Simulation summary

[GGA-PBE] Pd Σ5(310) with B: excess energy per unit grain boundary area = 0.733 J/m^2, embrittling potency of the solute = -0.296 eV per solute, segregation energy E_seg of the most weakly bound solute atom = -0.235 eV, grain boundary excess volume per unit area = 0.594 Å
[an optimally tuned hybrid (PBE-based)] cubic SrHfO₃: tuned short-range exact-exchange mixing parameter = 27.5 %, spread of the Wannier function used for tuning = 1.28 Å²
[r2SCAN+U] CuMnO2 (C2/m): crystallographic density Dx = 5.40 g/cm^3, energy above the convex hull of competing phases = -20 meV/atom [measured: density = 5.3 g/cm³ (crednerite)]
[r²SCAN] Mg₂P₃Cl (No. 15): atomic volume = 22.5 Å³/atom